First-principles data

When Sc2Mn12Si7 [P-6] is calculated with DFT (r2SCAN), the volume is 14 Å³/atom.
We ran DFT (r2SCAN) on hexagonal Sc<sub>4</sub>SnSbN<sub>2</sub> [P-6m2, No. 187] and found that its resistivity times mean free path along worst axis is 36.8 ×10⁻¹⁶ Ω m².
When orthorhombic Sc<sub>8</sub>Rh<sub>2</sub>Al [Imm2, No. 44] is calculated with DFT (r2SCAN), the interband ε2 (3 eV) is 12 and the interband ε2 (5 eV) is 6.7.
We ran r2SCAN+rVV10 on Gd-155 Mossbauer data on orthorhombic RbGdMgSe<sub>3</sub> [Cmcm, No. 63] and found that its isomer shift against a source in SmPd3 (Gd) is 0.51 mm/s, its quadrupole coupling (Gd) is 3.86 mm/s, its field gradient Vzz (Gd) is 8.77 ×10²¹ V/m² and its field gradient's asymmetry (Gd) is 0.44.
We ran DFT (r2SCAN) on orthorhombic LaCu<sub>2</sub>Al<sub>4</sub>Si [Pmm2, No. 25] and found that its absorption of a small sphere in water (400 to 700 nm) is 11 μm²/μm³ and its absorption of a small sphere in water (700 to 1350 nm) is 4.7 μm²/μm³.
When Mg2Pt3Si5 [Cmc21] is calculated with DFT (r2SCAN), the mean Bader basin volume (Mg) is 5.6 Å³, the mean Bader basin volume (Pt) is 25.2 Å³ and the mean Bader basin volume (Si) is 14.0 Å³.
We ran r2SCAN+rVV10 on PbInSeI [R3m] and found that its electron density of states mass is 1.3 m_e, its effective density of conduction states at 300 K is 3.6e+19 per cm³, its distance to the next conduction band is 1.34 eV, its hole mass is 0.21 m_e, its hole density of states mass is 0.20 m_e and its effective density of valence states at 300 K is 2.2e+18 per cm³.
We ran DFT (r2SCAN) on orthorhombic Mg<sub>5</sub>AgGa<sub>6</sub> [Immm, No. 71] and found that its formation energy is -0.1 eV/atom.